{"formula": "TaN(001)/a-HfO₂/TaN(001) (+4.8 O/nm²)", "case": "Ta atom (bonded to 6 N at 2.16 to 2.37 Å and 2 Ta at 2.75 to 2.78 Å; 4.3 Å into the electrode from the electrode's outer plane) in a stack", "xc": "PBEsol ΔSCF on r²SCAN geometries", "remark": "atoms' shifts narrowly missed their lab check; one small model of the interface; the stack has a lower, rebuilt form", "difference of the Ta 4f binding energy from that of gaseous TaF5 (the solid's counted from the Fermi level, and the gas's from the vacuum level) [eV]": -11.43, "core-level Ta 4f binding-energy shift (relative to the mean line inside the electrode) [eV]": -0.04, "initial-state part of the Ta 4f shift (relative to the mean line inside the electrode) [eV]": -0.10, "final-state (screening) part of the Ta 4f shift (relative to the mean line inside the electrode) [eV]": 0.06}
{"formula": "m-HfO₂(001) between two TaC(001) contacts", "case": "mean line of the regular Ta atoms inside the electrode in a stack", "xc": "r²SCAN ΔSCF", "remark": "one small model of the interface", "difference of the Ta 4f binding energy from that of gaseous TaF5 (the solid's counted from the Fermi level, and the gas's from the vacuum level) [eV]": -11.98}